Calculated properties

According to PBEsol on r2SCAN geometries, the (111) coherent twin boundary in TaIr3 (space group Pm-3m, cubic) (remark: not checked against measurements) has a fault energy per unit area of -12.4 mJ/m².
According to ωB97M-V//ωB97X-D3(BJ), the gas-phase abstraction Rh(C2H4)2(acac) + OH → Rh(CH3C(O)CHC(CH2)O)(C2H4)2 + H2O (acac: acetylacetonate) (remark: this method missed its lab check on transition metals' reaction enthalpies) has a ΔH of reaction at 298 K of -93.8 kJ mol⁻¹, a Gibbs free energy of reaction at 100 °C and 1 bar of -96.9 kJ mol⁻¹, a Gibbs free energy of reaction at 200 °C and 1 bar of -98.1 kJ mol⁻¹, a Gibbs free energy of reaction at 300 °C and 1 bar of -99.4 kJ mol⁻¹ and a Gibbs free energy of reaction at 400 °C and 1 bar of -100.7 kJ mol⁻¹.
According to r2SCAN+rVV10, one Ni atom on free-standing graphene with a divacancy (where it lands) (remark: this method missed its lab check) has a normal distance to the central plane of the 2D layer of 0.01 angstrom.
According to transition-state theory on HSE06-D3(BJ)//r2SCAN+rVV10, the reaction RuCp2 → Ru(C5H5)* + C5H5* (RuCp2 = bis(cyclopentadienyl)ruthenium) on amorphous HfO2 with 6.7 OH per nm² (1.19 nm² cell, gas at 10 Pa) (remark: r2SCAN+rVV10 missed its lab check on sticking probabilities; a higher saddle may lie on the way; a lower path may exist; crowded by its periodic images; one patch of a glass that a learned potential made; the product can fall back, so it assumes a further step that takes 1 s; the saddle covers only part of the step; the saddle may be that of another motion; with estimated vibrations) has a log10 of the net turnover frequency in s⁻¹ at 150 °C, neglecting competing reactions of -24.3, a log10 of the net turnover frequency in s⁻¹ at 250 °C, neglecting competing reactions of -21.1, a log10 of the net turnover frequency in s⁻¹ at 350 °C, neglecting competing reactions of -19.9 and a log10 of the net turnover frequency in s⁻¹ at 450 °C, neglecting competing reactions of -19.0.
According to transition-state theory on r2SCAN+rVV10, MoO2Cl2 adsorbed on a full inhibitor layer of thiophene (bound by thiophene → C4H4S*; 2.6 per nm²) on bare Mo(110) (1.54 nm² cell) (remark: not checked against measurements; with estimated vibrations) has an Ea(molecular desorption, 400 °C) in the Arrhenius rate law of 2.18 eV, a lg(A/s⁻¹) for desorption of the undissociated molecule, T = 400 °C of 18.2, a log10(k_des/s⁻¹) for molecular desorption at 250 °C of -2.8, a log10(k_des/s⁻¹) for molecular desorption at 400 °C of 1.9 and a log10(k_des/s⁻¹) for molecular desorption at 550 °C of 4.8.
At the r2SCAN+rVV10 level, the reaction Ru(EtCp)2 → C14H17Ru* + H* (by C-H scission; Ru(EtCp)2 = bis(ethylcyclopentadienyl)ruthenium) at a full inhibitor layer of butanal (bound by butanal → C4H7O* + ½ H2; 3.8 per nm²) on clean (0001) facet of Ru (supercell area of 1.57 nm²) (remark: not checked against measurements; the inhibitors move aside, over an unknown barrier) shows an ETS − E(separated reactants) of 0.85 eV, a reaction barrier from the adsorbed state of 1.67 eV, a ΔE‡ shift of the TS level by the inhibitor (inhibited − uninhibited, best site on each) of 3.15 eV and a reaction energy from the separated reactants to the adsorbed products of 0.21 eV.
According to DD-RSH-CAM, interstitial Fe in bixbyite In2O3 (space group Ia-3) (remark: a lower state may be missing; this method missed its lab check on levels) has a full width at half maximum of the emission band at 300 K for hole capture at charge +2 of 0.75 eV.
At the PBE0-D3(BJ)//ωB97X-D3(BJ) level, the dissociative attachment process e + AsOI → O⁻ + AsI in the gas phase (remark: not checked against measurements) shows a thermodynamic threshold (T = 0 K) of 3.44 eV.
According to HSE06-D3(BJ)//r2SCAN+rVV10 with a CCSD(T) cluster correction, the etch step (*O)3SiH + HF(g) → (*O)2SiHF + *OH (HF breaking the Si-O back bond) on α-cristobalite SiO2 cut along the (101) plane and hydroxylated to 4.9 Q³ Si–OH groups per nm² (in-plane cell area of 1.63 nm²) (remark: not checked against measurements) has an E_ads = E(surface + reactant) − E(surface) − E(reactant) of -0.63 eV and a ΔE (separated reactants → product) of 0.09 eV.
At the ωB97M-V//ωB97X-D3(BJ) level, an intermediate complex in the gas-phase addition reaction of RuOF4 with BH3 giving RuH(BH2O)F4 (singlet, both breaking and forming bonds present) (remark: not checked against measurements; spin-contaminated) shows a H_rel (298 K, separated reactants as zero) of -22.0 kJ mol⁻¹.
According to r2SCAN-D4//ωB97X-D3(BJ), the gas-phase dissociative electron attachment e⁻ + SnMe3I → SnMe2I⁻ + CH3 (remark: not checked against measurements) has a thermodynamic threshold (T = 0 K) of 0.24 eV.
According to rev-vdW-DF2//PBE0-D3(BJ), the gas-phase reaction Al(CH3CH(CH3)O)I2 → Al(CH3)I2 + CH3CHO (remark: the same calculation in ωB97M-V missed its lab check on main-group barriers; the saddle lies below the separated products) has a ΔH‡(298 K), single step of 133.6 kJ mol⁻¹.